| compound | space group | system | functional | remark | ionisation energy [eV] |
|---|---|---|---|---|---|
| InAlAsSb (100) | Pmn2₁ | 15.1 Å film | DFT-PBEsol | - | 4.91 |
| SnSSe (110) | F-43m | 9.4 Å film | DFT (r2SCAN) | - | 5.75 |
| ullmannite-type IrSbSe (001) | P2₁3 | 12.4 Å film | hybrid DFT (HSE06) | - | 5.29 |
| Na₃TaS₄ (100) | I-42m | 6.2 Å film | HISS | - | 6.39 |
| WMoS₂Te₂ | P2/m | sheet, 2 layers | HISS | - | 6.43 |
| Cu₂HgIn₂S₅ (010) | Cm | 7.9 Å film | DFT (r2SCAN) | - | 5.20 |
| ZrS₂Br₂ | - | Cl_Br in a sheet, 6.25% Cl | DFT (r2SCAN) | doubtful: the result may have an error that comes from the set-up or the analysis | 6.44 |
| Hf₂S₃Se | - | Te_Se in a sheet, 1 in 6 | HSE03 | - | 6.43 |